Formula, Symmetry, Case, Method, Remark, Result
Sr3RuFe2O9, P-3m1, -0.5% biaxial strain in the (11-20) plane, r²SCAN, -, average volume per atom 12 Å3/atom
Zr3ZnIn2, P4/mmm, -, SG4, -, bulk elastic modulus 106 GPa
Sc5PSe4, I4/m, -, HSE06, -, theoretical energy band gap 0.0 eV
FeCo3Al2, P4/mmm, +1% uniaxial strain along [001], PBEsol, -, "strain-induced change in total energy 0.683 meV/atom; uniaxial stress (+ tensile, − compressive) 1.874 GPa"
LaY2Co4Ga2, C2/m, -, PBEsol+DMFT, -, maximum PM-phase persistent d-shell moment 0.444 Bohr magnetons; largest instantaneous d-shell magnetic moment 1.504 Bohr magnetons; quasi-particle mass in units of the bare band mass 1.550
SrZnSn, P-6m2, on the lattice of SrAgSn, HSE06, doubtful, average vF 7.237 10⁵ m/s
AgCu8, I4/mmm, -, r²SCAN, -, average volume per atom 12 Å3/atom
W4Fe, I4/m, -, r²SCAN, -, density of states within about 0.2 eV of the Fermi energy 0.538 states/eV per atom; spin polarisation in the vicinity of the Fermi level 25.17 %; largest single-site spin moment (m_max) 2.539 Bohr magnetons
Mo3Cu, Pm-3n, -, r²SCAN, -, density of states within about 0.2 eV of the Fermi energy 0.724 states/eV per atom
Pd6CuAuIn2, P-1, -0.8% biaxial strain in the (001) plane, PBEsol, -, density of states within about 0.4 eV of the Fermi energy 0.423 states/eV per atom; strain-induced change in total energy 1.852 meV/atom; average in-plane stress (σxx + σyy)/2 (tensile > 0) -2.467 GPa
CrIn12, Im-3, -, LDA, not the ground state, density of states within about 0.4 eV of the Fermi energy 0.488 states/eV per atom; spin polarisation in the vicinity of the Fermi level -4.48 %; largest single-site spin moment (m_max) 3.634 Bohr magnetons
CH4N2Se, P4/nmm, -, GLLB-SC, -, conduction-band effective mass 0.97 m_0
CaZnGe, P63/mmc, -, optB88-vdW, -, average volume per atom 22 Å3/atom
La4CoPdSn8, Cm, -, PBEsol, -, formation energy -0.7 eV atom⁻¹
C8H6S2, P21/c, -, r2SCAN+D4, "doubtful: the k-points may have missed a band edge, or a crossing of bands", conduction-band effective mass 2.86 m_0
KAuH3, I4/mmm, -, PBEsol, -, Debye temperature derived from elastic moduli 222.6 K